Computed values

When a Ga atom (bonded to 4 O; 3.58 Å from the defect) at an O vacancy holding one H (charge -1; as H on metal; the missing O was bonded to 3 Ga and 1 Zn; nearest metals Ga at 1.6 Å, Ga at 1.7 Å, Ga at 2.3 Å, Zn at 2.6 Å and Ga at 3.4 Å) in non-crystalline Ga-Zn oxide of metal composition Ga:Zn = 5:1 is calculated with HSE06 on r²SCAN geometries (remark: such values missed their lab check; a learned potential made the glass; metals trap two of the electrons), the nuclear quadrupole coupling constant C_Q of ⁷¹Ga is 21.5 MHz.
We ran r²SCAN with semicore states on a Ga atom (bonded to 4 O at 1.82 to 1.90 Å) in amorphous-phase Ga2O3 (defect-free, melt-quenched sample 5) (remark: such values missed their lab check; a learned potential made the glass) and found that its nuclear quadrupole coupling constant C_Q of ⁷¹Ga is 11.7 MHz.
When a Ga atom (neighbours O at 1.90, 1.93, 1.94 and 1.99 Å; H at 1.67 Å; nearest metal Ga at 2.94 Å; 1.67 Å from the defect) at an O vacancy holding two H (charge 0; as two H on metals; the missing O was bonded to 3 Ga; nearest metals Ga at 2.0 Å, Ga at 2.1 Å, Ga at 2.5 Å, Ga at 3.4 Å and In at 3.5 Å) in amorphous In-Ga oxide (In:Ga = 1:5) is calculated with LAK on r²SCAN geometries (remark: such values missed their lab check; a learned potential made the glass), the nuclear quadrupole coupling constant C_Q of ⁷¹Ga is 15.3 MHz and the asymmetry parameter of the nuclear quadrupole interaction is 0.32.
We ran LAK on r²SCAN geometries on a Ga atom (bonded to 4 O; 3.46 Å from the defect) at an O vacancy (charge +2; the missing O was bonded to 2 In, 1 Ga and 1 Zn; nearest metals In at 2.3 Å, In at 2.6 Å, Zn at 2.7 Å, Ga at 2.7 Å and In at 3.4 Å) in amorphous In-Ga-Zn oxide (In:Ga:Zn = 2:3:1) (remark: such values missed their lab check; a learned potential made the glass) and found that its nuclear quadrupole coupling constant C_Q of ⁷¹Ga is 12.6 MHz.
When a Ga atom (bonded to 4 O and 1 H; to 4 O without the defect; 1.81 Å from the defect) at an O vacancy holding one H (charge +1; as H on metal; the missing O was bonded to 3 Ga; nearest metals Ga at 1.8 Å, Ga at 1.9 Å, Ga at 2.8 Å, Ga at 3.5 Å and Ga at 3.7 Å) in amorphous Ga-Zn oxide (Ga:Zn = 2:1) is calculated with LAK on r²SCAN geometries (remark: such values missed their lab check; a learned potential made the glass; includes a lasting rearrangement of the glass), the nuclear quadrupole coupling constant C_Q of ⁷¹Ga is -28.4 MHz.
When a Ga atom (bonded to 5 O; 3.53 Å from the defect) at an O vacancy holding one H (charge -1; as H on metal; the missing O was bonded to 3 In and 1 Ga; nearest metals Ga at 1.7 Å, In at 2.0 Å, In at 2.4 Å, In at 2.7 Å and In at 2.9 Å) in non-crystalline In-Ga oxide of metal composition In:Ga = 1:1 is calculated with HSE06 on r²SCAN geometries (remark: such values missed their lab check; a learned potential made the glass; the structure isn't a minimum in HSE06; it may ionize in a larger cell; metals trap two of the electrons, and in HSE06 such forms are almost never as stable as charge +1), the nuclear quadrupole coupling constant C_Q of ⁷¹Ga is -20.9 MHz.
When a Ga atom (bonded to 4 O at 1.79 to 1.92 Å) in non-crystalline In-Ga oxide of metal composition In:Ga = 1:2 (defect-free, melt-quenched sample 4) is calculated with r²SCAN with semicore states (remark: such values missed their lab check; a learned potential made the glass), the nuclear quadrupole coupling constant C_Q of ⁷¹Ga is -25.8 MHz.